DFT results

crystal & space group & method & theoretical bandgap [eV] & experiment \\
\hline
H6 Na8 O8 & #2 & r²SCAN+rVV10 & 3.08 & - \\
trirutile Al$_{2}$TeO$_{6}$ & - & DD-RSH-CAM with spin-orbit coupling & 6.06 & - \\
LiAgSiS3 & P21/c & r²SCAN+rVV10 & 2.96 & - \\
Cl8 In2 Mn3 & #194 & HSE06 hybrid DFT & 3.62 & - \\
Hg2GeO4 & Fddd & HSE06 hybrid DFT & 2.48 & - \\
Lu6 N20 Zr13 & #87 & r2SCAN meta-GGA & 0.00 & - \\
O7 Sc2 Ti2 & #12 & HSE06 hybrid DFT & 5.51 & - \\
6H-boron nitride & #186 & HSE06 hybrid DFT & 6.57 & BN (phase not stated): band gap 6.4 eV (300 K, indirect) \\